DFT results

compound; symmetry; method; magnetization M [μB per atom]
Mg3ZnO4; #166; HSE; 0.00